Relaxed structures from a DFT study of a Ga vacancy near the interface of Al2O3 on As-terminated In0.5Ga0.5As(001)

They can include metastable forms and reference structures, such as a clean host or a free molecule. Learned potentials proposed many of the starting structures, and made any amorphous part.

A periodic cell (Al58As56Ga23H4In24O81, charge -2, net moment 1 μB), relaxed in r2SCAN:
246
Lattice="11.849 0 0 0 11.7451 0 -0.5169 -0.4714 31.2563" pbc="T T T"
As 4.038 4.676 0.112
As 1.019 0.616 0.263
As 8.192 7.603 0.294
As 8.488 1.74 0.416
As 10.665 4.644 0.431
H 5.255 5.542 0.387
As 0.662 6.341 0.52
As 3.565 9.268 0.624
As 9.721 9.519 0.676
In 6.06 2.647 1.329
In -0.008 2.588 1.624
In 5.872 8.587 1.582
Ga 2.789 11.393 1.634
Ga 2.662 5.608 1.903
Ga 9.054 5.763 1.906
In 11.785 8.455 1.915
Ga 8.77 11.537 1.854
As 4.302 1.26 2.922
As 7.429 4.211 3.062
As 4.274 7.024 3.216
As 7.339 10.035 3.246
As 10.264 1.211 3.275
As 1.504 3.975 3.325
As 1.5 9.999 3.303
As 10.203 7.143 3.534
Ga 8.796 2.713 4.591
In 5.765 11.618 4.623
Ga 3.051 2.632 4.659
In 5.801 5.49 4.73
Ga 2.867 8.477 4.671
In -0.051 5.506 4.8
Ga 8.705 8.603 4.79
In 11.728 11.413 4.785
As 7.439 1.271 6.074
As 4.201 10.032 6.109
As 1.59 1.153 6.153
As 10.118 4.112 6.207
As 1.555 7.021 6.194
As 7.326 7.108 6.177
As 10.082 10.028 6.243
As 4.327 3.969 6.31
Ga 8.745 5.672 7.628
In 11.719 8.498 7.589
Ga 8.688 11.525 7.629
In -0.038 2.682 7.67
Ga 2.904 5.542 7.651
In 5.859 8.671 7.718
As 3.025 11.548 7.693
In 5.834 2.357 7.868
As 1.442 10.08 9.001
As 10.077 1.293 9.06
As 7.353 4.225 9.063
As 4.189 7.141 9.063
As 10.099 7.138 9.121
As 1.616 4.074 9.175
As 7.213 10.337 9.209
In 5.175 0.741 10.185
In -0.135 -0.116 10.517
Ga 8.739 2.824 10.534
In -0.1 5.617 10.526
Ga 2.87 8.664 10.519
Ga 8.669 8.764 10.489
In 5.759 5.691 10.57
Ga 3.076 2.557 10.717
As 4.268 10.304 11.743
As 7.278 1.405 11.907
As 10.105 4.231 12.046
As 1.402 7.216 11.959
As 7.331 7.256 11.969
As 10.102 10.178 11.997
As 1.359 1.389 12.053
As 4.155 4.311 12.148
Ga 2.803 -0.171 13.26
Ga 8.715 0.015 13.372
Ga 8.684 5.761 13.379
In 5.745 8.796 13.406
Ga 2.7 5.77 13.496
In -0.166 8.683 13.475
In -0.183 2.819 13.625
In 5.865 2.883 13.551
As 4.146 1.283 14.747
As 1.454 10.27 14.816
As 7.421 10.307 14.839
As 9.993 7.178 14.864
As 4.046 7.264 14.88
As 10.083 1.366 15.121
As 1.401 4.299 15.131
As 7.354 4.479 15.061
In 5.634 -0.162 16.314
Ga 8.796 8.831 16.281
Ga 2.868 8.916 16.301
Ga 2.808 2.568 16.377
Ga 8.703 2.971 16.458
In 5.529 5.812 16.508
In 11.539 5.822 16.484
In -0.091 -0.183 16.569
As 0.761 8.018 17.515
As 6.603 8.032 17.517
H 8.399 0.376 17.734
As 7.296 1.419 17.744
As 4.554 3.608 17.734
As 2.103 0.651 17.778
As 10.648 9.518 17.909
As 4.709 9.679 17.89
As 9.978 4.561 18.257
H 1.054 7.722 18.974
Al 2.99 3.995 19.421
O 9.576 -0.204 19.75
O 1.387 4.702 19.752
O 6.872 5.927 19.831
Al -0.191 3.79 19.861
Al 6.91 7.872 19.908
O -0.032 2.001 19.97
Al 8.628 5.743 19.991
Al 1.55 1.1 20.076
Al 7.433 1.78 20.162
O 6.927 9.636 20.213
O 4.468 0.398 20.339
O 8.761 7.52 20.415
Al 10.371 1.093 20.499
O 9.095 2.372 20.53
Al 8.299 10.71 20.524
O 3.801 5.199 20.561
Al 5.575 10.842 20.568
O 2.722 2.551 20.657
O 6.081 2.835 20.712
Al 4.476 2.013 20.77
O 7.079 0.205 20.914
Al 5.46 5.775 20.871
Al 2.11 5.881 21.033
O 5.433 7.542 21.078
O 1.112 -0.072 21.285
O 2.612 7.562 21.395
O 11.121 3.899 21.594
O 8.721 4.997 21.63
O 0.361 6.433 21.582
Al 9.818 8.294 21.672
O -0.332 8.938 21.836
O 9.103 9.924 21.894
Al 9.304 3.354 22.028
Al 4.129 8.349 22.001
O 4.71 10.067 22
O 10.47 0.786 22.281
O 6.214 5.164 22.407
Al 1.058 7.898 22.37
Al 0.62 10.448 22.371
O 4.396 2.705 22.499
Al 6.161 3.364 22.467
O 1.962 4.815 22.501
Al 0.156 5.036 22.619
O 7.774 2.588 22.677
Al 2.695 3.247 22.725
Al 7.895 5.937 22.945
O 9.271 7.207 23.002
O 1.904 9.44 23.026
Al 9.699 10.912 23.233
Al 11.394 1.891 23.326
O 1.221 2.474 23.289
Al 4.773 11.015 23.563
O 10.078 3.036 23.684
O 4.083 7.739 23.705
O 5.861 0.783 23.761
O 11.378 10.766 23.821
O 8.45 0.097 24.047
O 3.509 0.554 24.108
Al 7.42 1.544 24.072
O 1.214 7.331 24.062
O 7.067 7.123 24.201
O 6.097 3.169 24.318
O 11.403 5.217 24.301
O 8.278 4.891 24.417
O 6.115 10.056 24.364
Al 4.612 1.977 24.461
O 9.026 9.499 24.53
O 3.207 3.335 24.612
Al 8.776 7.776 24.626
Al 2.558 8.598 24.55
Al 5.376 7.196 24.77
O 3.743 9.999 24.829
Al 9.935 4.321 24.913
O -0.035 1.427 24.99
Al 7.686 10.505 24.977
Al 1.502 2.43 25.188
Al 6.666 4.602 25.165
O 5.119 5.492 25.288
Al 0.799 6.11 25.291
Al -0.155 -0.249 25.4
Al 2.995 -0.266 25.657
Al 3.577 4.648 25.812
O 7.807 1.656 25.901
O 2.46 5.942 25.902
O 1.333 10.775 25.929
O 9.515 7.024 25.973
Al 5.292 9.872 25.979
O 0.936 3.734 26.199
O 2.431 1.34 26.259
O 4.915 2.029 26.296
O 5.306 8.113 26.287
O 2.211 8.476 26.308
O 10.297 0.08 26.481
O 9.819 3.466 26.452
Al 9.464 1.682 26.632
O 7.075 10.263 26.603
O 6.811 4.071 26.807
O 0.268 6.757 26.846
Al 6.505 2.316 26.939
O 4.392 11.148 26.855
Al 10.572 7.573 27.237
O 11.122 9.277 27.257
Al 1.119 9.592 27.343
Al 3.432 2.075 27.536
O 3.405 3.894 27.452
Al 2.105 7.014 27.457
Al 1.087 3.705 27.943
Al 5.191 7.642 28.022
Al 10.596 10.845 27.989
O 3.801 6.575 28.2
Al 9.664 3.722 28.333
Al 7.656 10.045 28.275
O 9.313 1.959 28.384
Al 6.731 4.878 28.376
O 6.574 6.614 28.406
O 8.373 8.493 28.413
O 0.438 11.16 28.363
O 1.786 2.15 28.595
O 6.826 2.094 28.649
O 1.624 5.376 28.648
Al 4.717 11.252 28.629
O 11.332 4.126 28.661
O 1.749 8.474 28.653
O 4.695 9.187 28.741
O 9.019 11.132 28.699
O 8.446 4.942 28.777
O 10.343 6.779 28.832
O 4.385 1.365 28.87
Al 3.562 4.972 28.984
O 6.508 11.215 29.009
Al 8.431 6.88 29.117
O 5.332 4.189 29.164
O 2.953 11.036 29.168
Al 7.978 0.813 29.304
Al 1.533 0.468 29.36
Al -0.107 5.739 29.374
Al 3.06 9.273 29.58
Al 5.444 2.472 29.805
H 9.567 9.348 30.502

A periodic cell (Al58As56Ga23H4In24O81, charge -2, net moment 1 μB), relaxed in r2SCAN:
246
Lattice="11.849 0 0 0 11.7451 0 -0.5169 -0.4714 31.2563" pbc="T T T"
As 4.066 4.806 0.163
As 0.992 0.779 0.285
As 8.196 7.72 0.304
As 8.465 1.862 0.397
As 10.699 4.802 0.442
H 5.278 5.698 0.369
As 0.692 6.499 0.516
As 3.559 9.389 0.636
As 9.732 9.638 0.671
In 6.01 2.787 1.31
In 5.885 8.759 1.599
Ga 2.741 11.5 1.635
In 0.007 2.768 1.689
Ga 8.781 11.671 1.848
Ga 2.679 5.79 1.927
Ga 9.076 5.903 1.916
In 11.796 8.593 1.942
As 4.271 1.385 2.882
As 7.434 4.33 3.023
As 4.263 7.246 3.237
As 10.275 1.325 3.3
As 1.486 10.15 3.348
As 7.389 10.17 3.265
As 1.475 4.231 3.389
As 10.203 7.291 3.553
In 5.767 0.015 4.559
Ga 3.027 2.782 4.575
Ga 8.8 2.851 4.572
In 5.845 5.703 4.639
Ga 2.863 8.666 4.765
Ga 8.807 8.805 4.877
In 11.664 11.486 4.876
In -0.01 5.823 4.953
As 1.611 1.321 6.087
As 7.428 1.373 6.055
As 4.268 4.228 6.132
As 4.264 10.246 6.144
As 10.132 4.258 6.168
As 7.383 7.218 6.158
As 1.51 7.412 6.43
As 10.25 9.993 6.463
Ga 8.772 11.602 7.529
In -0.096 2.752 7.598
In 5.887 2.803 7.589
Ga 2.888 5.717 7.578
Ga 8.819 5.803 7.629
In 5.795 8.661 7.672
As 2.755 11.545 7.669
In 0.495 8.985 8.565
As 4.247 1.301 9.034
As 10.079 1.317 9.022
As 1.472 4.258 9.056
As 7.44 4.284 9.088
As 4.257 7.076 9.078
As 10.224 7.27 9.095
As 7.42 10.143 9.085
In 11.663 11.303 10.151
Ga 2.547 8.385 10.326
Ga 2.757 2.708 10.494
Ga 8.741 2.741 10.497
In 5.761 5.622 10.584
In 11.611 5.615 10.566
Ga 8.755 8.622 10.56
In 5.734 11.457 10.58
As 1.329 1.144 11.787
As 4.046 9.88 11.835
As 7.359 1.299 11.973
As 4.133 4.123 12.036
As 7.325 7.149 12.005
As 10.136 10.113 12.001
As 10.072 4.091 12.057
As 1.399 6.972 12.074
Ga 2.771 11.466 13.196
Ga 8.771 -0.125 13.429
Ga 8.657 5.618 13.391
In -0.146 2.588 13.493
In 5.791 2.719 13.525
Ga 2.655 5.483 13.527
In -0.175 8.545 13.452
In 5.669 8.559 13.49
As 4.101 1.131 14.741
As 9.966 7.054 14.845
As 1.422 10.161 14.779
As 7.387 10.162 14.816
As 3.993 7.001 14.917
As 7.3 4.322 15.037
As 10.12 1.234 15.12
As 1.361 4.038 15.143
Ga 2.837 8.765 16.23
Ga 8.757 8.688 16.266
In 5.619 11.435 16.299
Ga 2.761 2.359 16.423
Ga 8.689 2.836 16.426
In 11.515 5.669 16.429
In 5.522 5.641 16.567
In -0.097 11.405 16.589
As 0.733 7.873 17.462
As 6.566 7.916 17.502
H 8.394 0.246 17.734
As 7.292 1.289 17.738
As 2.095 0.452 17.828
As 4.512 3.429 17.78
As 4.635 9.537 17.835
As 10.613 9.361 17.891
As 9.938 4.492 18.244
H 1.056 7.58 18.917
Al 2.96 3.971 19.424
O 9.603 -0.243 19.742
O 1.364 4.686 19.74
O 6.853 5.907 19.834
Al -0.211 3.765 19.85
Al 6.891 7.86 19.896
O -0.034 1.977 19.956
Al 8.609 5.722 19.977
Al 1.537 1.063 20.085
Al 7.442 1.747 20.156
O 6.915 9.636 20.175
O 4.518 0.392 20.31
O 8.741 7.503 20.409
Al 10.376 1.064 20.499
O 9.099 2.341 20.525
O 3.785 5.196 20.528
Al 8.315 10.682 20.508
O 2.697 2.518 20.646
Al 5.613 10.855 20.627
Al 4.483 2.026 20.689
O 6.108 2.821 20.691
Al 5.442 5.77 20.871
O 7.118 0.184 20.953
Al 2.095 5.876 21.018
O 5.423 7.539 21.079
O 1.097 -0.083 21.315
O 2.605 7.553 21.399
O 11.113 3.881 21.583
O 8.712 4.98 21.617
O 0.353 6.421 21.579
Al 9.811 8.271 21.665
O -0.341 8.921 21.848
O 9.094 9.899 21.892
Al 9.296 3.337 22.018
Al 4.118 8.347 22.004
O 4.709 10.068 22.013
O 10.463 0.767 22.282
Al 6.154 3.349 22.448
O 6.202 5.154 22.399
Al 1.051 7.881 22.379
Al 0.604 10.431 22.39
O 4.395 2.703 22.452
O 1.96 4.796 22.476
Al 0.155 5.016 22.608
O 7.768 2.579 22.674
Al 2.693 3.225 22.702
Al 7.885 5.926 22.929
O 9.26 7.192 22.995
O 1.894 9.427 23.035
Al 9.683 10.891 23.237
Al 11.387 1.879 23.323
O 1.211 2.472 23.283
Al 4.758 11.015 23.579
O 10.071 3.026 23.674
O 4.076 7.746 23.71
O 5.851 0.779 23.766
O 11.361 10.755 23.836
O 8.439 0.085 24.049
O 3.498 0.56 24.11
Al 7.415 1.537 24.066
O 1.212 7.311 24.068
O 7.056 7.114 24.196
O 6.082 3.172 24.304
O 11.397 5.207 24.288
O 8.27 4.886 24.401
O 6.1 10.051 24.373
Al 4.605 1.981 24.458
O 9.006 9.488 24.527
O 3.204 3.34 24.594
Al 8.764 7.764 24.619
Al 2.549 8.59 24.559
Al 5.37 7.205 24.775
O 3.726 10.005 24.84
Al 9.926 4.319 24.895
O -0.042 1.432 24.992
Al 7.671 10.5 24.983
Al 6.654 4.609 25.145
Al 1.495 2.443 25.18
O 5.109 5.499 25.279
Al 0.796 6.082 25.298
Al -0.168 -0.242 25.407
Al 2.982 -0.253 25.665
Al 3.572 4.654 25.803
O 7.805 1.672 25.888
O 2.465 5.955 25.907
O 1.321 10.795 25.949
O 9.508 7.023 25.968
Al 5.277 9.881 25.992
O 0.937 3.765 26.182
O 2.423 1.36 26.255
O 4.906 2.045 26.291
O 5.298 8.12 26.295
O 2.192 8.488 26.313
O 9.816 3.478 26.44
O 10.285 0.089 26.485
Al 9.458 1.695 26.629
O 7.059 10.285 26.611
O 6.805 4.093 26.794
O 0.262 6.755 26.844
Al 6.501 2.336 26.918
O 4.383 11.168 26.857
Al 10.568 7.578 27.228
O 11.111 9.287 27.255
O 3.401 3.912 27.449
Al 1.105 9.606 27.354
Al 3.423 2.095 27.535
Al 2.096 7.026 27.461
Al 1.076 3.732 27.935
Al 5.179 7.661 28.034
Al 10.578 10.853 27.995
O 3.791 6.594 28.208
Al 9.654 3.749 28.313
Al 7.636 10.071 28.285
O 9.312 1.984 28.378
Al 6.722 4.898 28.368
O 6.562 6.633 28.423
O 8.354 8.52 28.411
O 0.413 11.17 28.389
O 6.825 2.109 28.621
O 1.773 2.177 28.582
Al 4.703 11.279 28.632
O 11.321 4.152 28.652
O 1.618 5.386 28.655
O 1.738 8.49 28.659
O 4.676 9.211 28.74
O 9.003 11.159 28.701
O 8.435 4.959 28.777
O 10.326 6.8 28.826
O 4.378 1.391 28.872
Al 3.556 4.989 28.987
O 6.491 11.239 29.022
Al 8.421 6.912 29.125
O 5.324 4.201 29.158
O 2.928 11.07 29.151
Al 7.978 0.845 29.304
Al 1.509 0.504 29.362
Al -0.127 5.76 29.387
Al 3.041 9.311 29.58
Al 5.463 2.486 29.788
H 9.59 9.439 30.495

A periodic cell (Al58As56Ga23H4In24O81, charge +1), relaxed in HSE06:
246
Lattice="11.849 0 0 0 11.7451 0 -0.5169 -0.4714 31.2563" pbc="T T T"
As 0.928 0.669 0.237
As 4.142 4.658 0.211
As 7.946 2.029 0.26
As 8.097 7.672 0.29
As 10.621 4.732 0.426
H 5.233 5.694 0.434
As 0.632 6.393 0.513
As 3.448 9.244 0.655
As 9.558 9.631 0.671
In 11.791 2.667 1.593
In 5.767 8.62 1.583
Ga 2.659 11.393 1.597
In 5.712 2.886 1.683
Ga 8.48 11.689 1.76
Ga 2.603 5.619 1.913
Ga 8.985 5.858 1.882
In 11.663 8.523 1.853
As 4.103 1.248 3.017
As 10.039 1.328 3.134
As 7.352 4.348 3.148
As 4.181 7.054 3.233
As 7.195 10.112 3.226
As 1.41 4.015 3.339
As 1.366 10.046 3.264
As 10.124 7.224 3.517
Ga 8.64 2.77 4.62
Ga 2.735 8.522 4.627
In 11.529 11.493 4.611
Ga 2.886 2.653 4.725
Ga 8.602 8.678 4.746
In 5.651 11.651 4.663
In 5.672 5.55 4.8
In 11.694 5.564 4.762
As 1.381 1.157 6.101
As 4.048 10.078 6.092
As 7.246 1.349 6.159
As 10.019 4.17 6.171
As 1.444 7.079 6.16
As 7.234 7.178 6.159
As 9.996 10.111 6.172
As 4.219 3.968 6.371
In 11.625 8.578 7.528
In 11.656 2.692 7.612
Ga 2.846 5.649 7.599
Ga 8.644 5.713 7.595
In 5.717 8.704 7.649
As 2.843 11.592 7.626
Ga 8.646 11.613 7.561
In 5.662 2.398 8.062
As 1.376 4.269 9.039
As 1.356 10.118 8.968
As 9.995 1.332 9.061
As 7.29 4.262 9.07
As 4.123 7.189 9.054
As 9.999 7.22 9.058
As 7.278 10.239 9.079
In 5.694 0.31 10.21
In 11.645 -0.086 10.475
Ga 8.719 2.899 10.537
In 5.75 5.79 10.53
In 11.612 5.783 10.532
Ga 2.812 8.721 10.489
Ga 8.67 8.77 10.539
Ga 2.538 3.166 10.85
As 4.251 10.321 11.734
As 1.377 7.268 11.943
As 1.355 1.404 11.986
As 7.351 1.458 11.972
As 10.094 4.283 12.036
As 7.305 7.291 11.987
As 10.098 10.211 12.004
As 4.192 4.378 12.124
Ga 2.852 -0.1 13.255
Ga 8.76 0.044 13.432
Ga 8.662 5.777 13.398
In 5.747 8.841 13.432
Ga 2.67 5.821 13.498
In -0.178 8.713 13.489
In -0.186 2.877 13.616
In 5.843 2.869 13.576
As 4.145 1.313 14.773
As 4.053 7.296 14.845
As 1.455 10.322 14.754
As 7.407 10.352 14.848
As 9.984 7.203 14.854
As 7.332 4.488 15.049
As 10.117 1.402 15.121
As 1.392 4.342 15.112
Ga 8.777 8.85 16.272
Ga 2.868 8.963 16.251
In 5.636 -0.127 16.358
Ga 2.794 2.614 16.389
Ga 8.712 3.002 16.482
In 5.51 5.839 16.499
In 11.526 5.855 16.485
In -0.062 -0.156 16.552
As 0.76 8.062 17.446
As 6.596 8.041 17.497
H 8.432 0.384 17.725
As 2.14 0.639 17.736
As 4.579 3.64 17.685
As 7.325 1.424 17.762
As 4.701 9.669 17.843
As 10.656 9.554 17.852
As 10.02 4.544 18.244
H 1.086 7.795 18.9
Al 3.038 3.965 19.429
O 9.608 -0.219 19.738
O 1.432 4.673 19.758
O 6.894 5.922 19.817
Al -0.139 3.759 19.871
Al 6.929 7.86 19.903
O 0.006 1.973 19.953
Al 8.648 5.732 19.98
Al 1.583 1.064 20.052
Al 7.465 1.762 20.205
O 6.953 9.628 20.194
O 4.523 0.341 20.333
O 8.792 7.504 20.395
Al 10.41 1.069 20.498
O 9.138 2.354 20.52
Al 8.344 10.687 20.514
O 2.78 2.49 20.575
O 3.842 5.166 20.566
Al 5.642 10.826 20.64
O 6.074 2.787 20.721
Al 4.489 1.94 20.811
O 7.135 0.179 20.945
Al 5.492 5.759 20.871
Al 2.152 5.84 21.051
O 5.464 7.525 21.081
O 1.144 -0.117 21.251
O 2.65 7.521 21.411
O 11.164 3.872 21.596
O 8.754 4.971 21.605
O 0.409 6.389 21.605
Al 9.848 8.258 21.668
O -0.297 8.891 21.838
O 9.147 9.889 21.873
Al 9.347 3.335 22.018
Al 4.157 8.32 22.017
O 4.754 10.035 22.029
O 10.513 0.759 22.276
Al 0.66 10.408 22.349
O 6.252 5.133 22.399
Al 1.095 7.858 22.385
O 4.399 2.659 22.52
Al 6.179 3.334 22.468
O 2.004 4.774 22.518
O 7.8 2.561 22.643
Al 0.202 4.995 22.639
Al 2.731 3.234 22.828
Al 7.932 5.897 22.93
O 9.278 7.174 22.989
O 1.94 9.404 23.025
Al 9.745 10.86 23.218
Al 11.427 1.855 23.336
O 1.258 2.432 23.329
Al 4.806 10.975 23.592
O 5.902 0.752 23.741
O 10.114 3.009 23.674
O 4.114 7.719 23.722
O 11.421 10.735 23.806
O 8.482 0.027 24.017
Al 7.483 1.485 24.013
O 3.555 0.507 24.137
O 1.244 7.306 24.087
O 7.095 7.047 24.244
O 6.122 3.153 24.316
O -0.387 5.171 24.331
O 8.325 4.854 24.394
O 6.142 10.018 24.388
Al 4.653 1.93 24.453
O 9.058 9.441 24.521
O 3.237 3.294 24.648
Al 8.814 7.719 24.628
Al 2.588 8.572 24.558
Al 5.398 7.177 24.792
Al 9.971 4.29 24.907
O 3.777 9.96 24.857
O -0.024 1.387 25.009
Al 7.726 10.451 24.967
Al 6.687 4.627 25.114
Al 1.527 2.366 25.236
O 5.118 5.473 25.277
Al 0.823 6.107 25.326
Al -0.121 -0.3 25.393
Al 3.032 -0.313 25.682
O 7.906 1.657 25.81
Al 3.609 4.609 25.835
O 1.362 10.725 25.937
O 2.473 5.884 25.951
O 9.587 6.983 25.963
Al 5.332 9.835 26.002
O 2.471 1.281 26.297
O 4.956 1.954 26.272
O 0.99 3.646 26.271
O 5.336 8.078 26.326
O 2.237 8.421 26.316
O 10.341 0.03 26.491
O 9.867 3.443 26.453
Al 9.537 1.653 26.602
O 7.128 10.233 26.604
Al 6.569 2.319 26.771
O 6.823 4.082 26.76
O 0.308 6.698 26.924
O 4.418 11.084 26.896
Al 10.596 7.538 27.26
O 11.158 9.235 27.284
Al 1.149 9.536 27.345
Al 3.513 2.015 27.546
O 3.525 3.835 27.466
Al 2.16 6.973 27.476
Al 1.115 3.623 28.002
Al 10.649 10.813 27.998
Al 5.218 7.595 28.057
Al 9.699 3.686 28.308
O 3.842 6.503 28.255
Al 7.71 9.996 28.265
O 9.384 1.912 28.371
O 6.911 2.009 28.437
Al 6.764 4.823 28.36
O 6.598 6.558 28.436
O 8.413 8.441 28.405
O 0.493 11.105 28.384
O 1.872 2.101 28.641
O 11.359 4.075 28.698
O 1.693 5.259 28.722
O 1.798 8.43 28.66
O 9.068 11.094 28.726
Al 4.766 11.192 28.658
O 8.472 4.891 28.769
O 10.352 6.731 28.846
O 4.723 9.129 28.804
O 4.468 1.311 28.906
Al 3.621 4.868 28.984
O 6.565 11.152 29.015
Al 8.444 6.83 29.105
Al 8.008 0.782 29.204
O 5.434 4.077 29.234
O 3.006 11.008 29.236
Al -0.071 5.704 29.341
Al 1.576 0.427 29.368
Al 3.082 9.24 29.603
Al 5.676 2.331 29.703
H 9.424 9.395 30.493

A periodic cell (Al58As56Ga23H4In24O81, net moment 1 μB), relaxed in HSE06:
246
Lattice="11.849 0 0 0 11.7451 0 -0.5169 -0.4714 31.2563" pbc="T T T"
As 0.902 0.791 0.244
As 7.962 2.12 0.227
As 4.15 4.827 0.241
As 8.095 7.838 0.286
As 10.736 5.025 0.424
H 5.272 5.842 0.396
As 0.716 6.731 0.567
As 3.391 9.395 0.689
As 9.587 9.773 0.694
In 11.795 2.856 1.541
In 5.718 3.012 1.647
In 5.749 8.816 1.596
Ga 2.63 11.545 1.642
Ga 8.525 0.082 1.778
Ga 2.634 5.854 1.938
Ga 9.006 6.051 1.853
In 11.702 8.832 2.042
As 4.133 1.361 2.987
As 10.108 1.47 3.108
As 7.373 4.502 3.064
As 7.238 10.24 3.242
As 1.428 4.19 3.275
As 4.177 7.312 3.26
As 10.149 7.358 3.532
As 1.379 10.424 3.509
Ga 8.692 2.925 4.514
Ga 2.831 2.732 4.638
In 5.657 0.014 4.664
In 5.729 5.777 4.688
Ga 2.756 8.761 4.74
In 11.716 5.681 4.763
Ga 8.677 8.829 4.79
In 11.694 0.366 4.988
As 7.383 1.39 6.066
As 4.192 4.203 6.119
As 10.046 4.231 6.132
As 10.12 10.276 6.15
As 1.464 7.196 6.174
As 7.321 7.258 6.156
As 4.169 10.207 6.251
In 11.716 2.401 7.125
As 2.693 -0.093 7.63
In 5.78 2.759 7.589
Ga 2.787 5.632 7.569
Ga 8.703 5.744 7.58
In 11.668 8.692 7.565
Ga 8.705 11.628 7.606
In 5.75 8.646 7.701
As 1.355 4.012 8.809
As 10.13 1.331 8.993
As 4.226 1.201 9.11
As 7.349 4.255 9.072
As 4.145 7.09 9.053
As 10.107 7.175 9.058
As 1.495 10.069 9.127
As 7.388 10.124 9.087
Ga 2.747 2.737 10.44
In -0.172 5.532 10.381
In 11.668 -0.142 10.507
Ga 8.77 2.778 10.47
Ga 8.744 8.644 10.548
In 5.73 5.675 10.566
Ga 2.834 8.513 10.567
In 5.832 11.504 10.637
As 1.361 7.033 11.917
As 1.4 1.339 11.97
As 7.411 1.365 11.991
As 4.126 4.155 11.988
As 10.112 4.168 12.001
As 7.323 7.18 11.989
As 4.207 9.99 12.001
As 10.126 10.116 12.01
Ga 2.807 -0.2 13.287
Ga 2.688 5.59 13.441
Ga 8.682 5.659 13.371
In -0.157 8.558 13.439
Ga 8.797 -0.067 13.459
In 5.804 2.78 13.514
In -0.158 2.751 13.576
In 5.781 8.584 13.597
As 4.155 1.204 14.775
As 9.992 7.09 14.84
As 1.431 10.174 14.762
As 4.021 7.053 14.892
As 7.433 10.232 14.872
As 7.322 4.37 15.017
As 10.143 1.301 15.128
As 1.393 4.199 15.122
Ga 2.865 8.809 16.228
Ga 8.803 8.732 16.283
In 5.642 -0.242 16.352
Ga 2.789 2.48 16.4
Ga 8.7 2.892 16.454
In 5.527 5.678 16.548
In 11.535 5.745 16.466
In -0.068 11.457 16.564
As 0.757 7.941 17.462
As 6.588 7.936 17.487
H 8.432 0.301 17.749
As 4.564 3.493 17.74
As 2.129 0.519 17.756
As 7.318 1.332 17.767
As 4.676 9.552 17.816
As 10.657 9.429 17.882
As 9.986 4.494 18.239
H 1.086 7.652 18.913
Al 3.013 3.944 19.434
O 9.62 -0.247 19.744
O 1.412 4.659 19.754
O 6.878 5.902 19.83
O -0.007 1.958 19.948
Al -0.162 3.744 19.864
Al 6.914 7.845 19.896
Al 1.562 1.038 20.05
Al 8.633 5.714 19.975
Al 7.457 1.738 20.2
O 6.942 9.621 20.177
O 4.542 0.336 20.324
O 8.774 7.488 20.397
Al 10.403 1.052 20.504
O 9.125 2.331 20.527
Al 8.344 10.667 20.509
O 2.752 2.467 20.581
O 3.823 5.163 20.552
O 6.082 2.775 20.722
Al 5.652 10.825 20.663
Al 4.482 1.947 20.771
Al 5.472 5.754 20.875
O 7.146 0.161 20.969
Al 2.136 5.837 21.041
O 5.451 7.521 21.086
O 1.118 -0.125 21.265
O 2.641 7.516 21.413
O 11.15 3.862 21.59
O 8.742 4.962 21.604
O 0.397 6.386 21.599
Al 9.833 8.244 21.667
O -0.314 8.883 21.848
O 9.13 9.873 21.88
Al 9.331 3.325 22.017
Al 4.144 8.32 22.022
O 4.746 10.036 22.038
O 10.498 0.752 22.285
O 6.234 5.127 22.401
Al 1.085 7.854 22.383
Al 0.636 10.402 22.362
O 4.386 2.66 22.5
Al 6.164 3.326 22.467
O 1.992 4.767 22.504
Al 0.19 4.987 22.63
O 7.787 2.561 22.655
Al 2.716 3.224 22.816
Al 7.913 5.892 22.922
O 9.253 7.17 22.991
O 1.926 9.405 23.025
Al 9.721 10.846 23.229
Al 11.412 1.855 23.337
O 1.239 2.437 23.33
Al 4.784 10.982 23.601
O 10.102 3.012 23.673
O 4.098 7.73 23.729
O 5.883 0.758 23.753
O 11.397 10.727 23.819
O 8.462 0.022 24.022
Al 7.468 1.483 24.018
O 3.535 0.519 24.14
O 1.235 7.307 24.081
O 6.096 3.166 24.316
O 11.445 5.178 24.317
O 7.069 7.041 24.252
O 8.306 4.856 24.386
O 6.12 10.019 24.393
Al 4.633 1.943 24.459
O 9.03 9.436 24.524
O 3.218 3.306 24.641
Al 8.788 7.713 24.633
Al 2.568 8.578 24.566
Al 5.375 7.189 24.808
Al 9.954 4.302 24.896
O 3.754 9.973 24.863
O -0.039 1.393 25.01
Al 7.703 10.452 24.975
Al 6.664 4.646 25.108
Al 1.507 2.382 25.239
O 5.092 5.485 25.281
Al 0.804 6.114 25.32
Al -0.143 -0.291 25.401
Al 3.013 -0.296 25.691
O 7.888 1.676 25.804
Al 3.583 4.621 25.838
O 1.344 10.743 25.943
O 2.449 5.896 25.954
O 9.562 6.981 25.967
Al 5.31 9.85 26.011
O 2.453 1.3 26.301
O 4.929 1.983 26.275
O 0.964 3.667 26.267
O 5.313 8.094 26.341
O 2.213 8.436 26.321
O 9.847 3.46 26.441
O 10.311 0.044 26.485
Al 9.515 1.67 26.601
O 7.101 10.253 26.609
Al 6.547 2.346 26.76
O 6.808 4.11 26.757
O 0.282 6.726 26.895
O 4.403 11.104 26.897
Al 10.576 7.545 27.262
O 11.132 9.251 27.277
Al 1.123 9.553 27.348
O 3.491 3.862 27.474
Al 2.11 6.983 27.492
Al 3.482 2.043 27.56
Al 1.081 3.666 28.003
Al 10.618 10.826 27.995
Al 5.176 7.62 28.078
Al 9.67 3.717 28.286
O 3.803 6.526 28.259
Al 7.681 10.019 28.274
O 9.367 1.941 28.363
O 6.892 2.014 28.415
Al 6.736 4.854 28.362
O 8.395 8.467 28.389
O 0.454 11.13 28.386
O 6.564 6.587 28.462
O 1.842 2.136 28.634
O 11.324 4.095 28.702
O 1.644 5.288 28.742
O 1.764 8.458 28.666
O 9.04 11.121 28.718
Al 4.737 11.218 28.663
O 8.443 4.911 28.775
O 4.674 9.152 28.823
O 4.446 1.339 28.912
O 10.323 6.752 28.851
Al 3.583 4.9 29
O 6.532 11.165 29.024
Al 8.426 6.871 29.125
Al 7.996 0.812 29.208
O 5.41 4.089 29.223
O 2.964 11.049 29.209
Al 1.536 0.465 29.366
Al -0.154 5.701 29.456
Al 3.027 9.289 29.616
Al 5.675 2.352 29.693
H 9.517 9.521 30.532
